Simulation summary

- L12 Zr$_3$Al(111), Zr$_3$Al-terminated, with Zr$_3$Al beneath: r²SCAN outer atoms move out from slab middle (Zr) -0.07 Å, outer atoms move out from slab middle (Al) -0.03 Å
- GeSb$_4$S$_7$(101) [P2$_1$/m, monoclinic], terminated by half a plane of S, with half a plane of S and SbS beneath: r²SCAN+rVV10 outer atoms move out from slab middle (S) -0.07 Å
- La$_2$PtAs$_2$(10$\bar{1}$0) [P6$_3$/mmc, hexagonal], terminated by As (out of La$_2$As), with 2 La (out of La$_2$As) and Pt$_2$As$_2$ beneath: r²SCAN+rVV10 outer atoms move out from slab middle (As) -0.14 Å
- K$_2$SrIn$_7$(100) [Cmcm, orthorhombic], K$_2$SrIn$_7$-terminated, with K$_2$SrIn$_7$ beneath: r²SCAN outer atoms move out from slab middle (Sr) -0.03 Å, outer atoms move out from slab middle (K) 0.50 Å
- Nb$_3$VSe$_6$(10$\bar{1}$0) [P6$_3$22, hexagonal], terminated by half a plane of Nb$_2$Se$_4$, with Nb$_2$VSe$_4$ beneath: r²SCAN outer atoms move out from slab middle (Nb) -0.54 Å
- Sr$_2$Bi$_2$O$_5$(101) [P2$_1$/m, monoclinic], Bi-terminated, with O (out of SrO), 2 O, Bi, Sr (out of SrO), Sr and 2 O beneath: r²SCAN outer atoms move out from slab middle (Bi) -0.16 Å
- FeB-type YCu [Pnma], (100) surface, ending in Y over Cu: r²SCAN outer atoms move out from slab middle (Y) -0.19 Å
- Hf$_2$TiIr$_2$In$_3$(010) [Amm2, orthorhombic], terminated by half a plane of TiIn, with In beneath: r²SCAN outer atoms move out from slab middle (Ti) -0.53 Å, outer atoms move out from slab middle (In) 0.07 Å